Computed values

## trigonal LiTiON [P-3m1]
r2SCAN+rVV10 results
density: 3.38 g/cm³
energy above competing phases: 80 meV/atom
cohesive energy: 5.76 eV/atom

## melilite-type Sr2MgGe2O7
DFT-r2SCAN results
density: 4.27 g/cm³
energy above competing phases: -10 meV/atom
cohesive energy: 5.36 eV/atom

## orthorhombic lithium selenate [Fddd]
r2SCAN+D4 results
density: 3.38 g/cm³
energy above competing phases: 48 meV/atom

## spinel tin(IV) nitride [Fd-3m]
r2SCAN+rVV10 results
density: 7.47 g/cm³
energy above competing phases: 9 meV/atom
cohesive energy: 4.24 eV/atom
measured: density 7.42 g/cm³ (γ, spinel)